Simulation summary

compound	case	method	remark	solution energy (taking up bixbyite Y2O3 and H2O and giving off monoclinic HfO2) [eV per Y]	magnitude of the dopant-induced change in the vacuum potential step across the slab [eV]
unsupported (101) nanosheet comprising 6 cationic layers of t-HfO₂ (P42/nmc)	indexed on a 3.6 × 3.6 × 5.2 Å cell, bare, doped with 1 Y for Hf and 1 interstitial H per 45 Å² cell, dopants in the middle layers	PBEsol on r2SCAN+rVV10 geometries	not checked against measurements; the doped film is only metastable	0.329	0.14